Simulation summary

## NH2- and H-passivated Si(100)-2×1 (one of each per dimer, NH2 lining one side of the row and H the other), C atom (in C5H2F6O2; bonded to H and 2 C) of reacted hexafluoroacetylacetone (enol) (inserted into a surface Si-Si bond), surface coverage 0.85 nm⁻²
r2SCAN on r2SCAN+rVV10 geometries results
remark: other products may be lower
ground-state QTAIM charge of C: 0.04 e
QTAIM charge of C in the presence of the core hole, including the hole's charge: -1.22 e
Bader electrons gained by the adsorbate upon core-hole creation (overestimates the charge transfer): 0.21